DFT results

[HSE06] Ag2CdGeTe4 in I-4 (remark: doubtful): theoretical largest eigenvalue gap in the neighborhood of the Fermi level = 0.794 eV
[r²SCAN] tetragonal Nb4FeP (niobium iron phosphide) in P4/mcc, neutral P-on-Fe antisite defect (PFe), 24-atom cell, from the pure elements: formation energy E_f = -3.50 eV
[PBEsol+DMFT] hexagonal SrRh6GeAs3 in P-6m2, neutral vacant Rh site (VRh) (11-fold site), 33-atom cell: long-time d-shell moment in the paramagnet (maximum over sites) = 0.075 Bohr magnetons, largest instantaneous d-shell magnetic moment = 1.213 Bohr magnetons
[HSE06] rhombohedral Mg-Hf-Sn compound MgHfSn2(10-10) slab in R-3m, 3.8 Å film: work function φ = 4.14 eV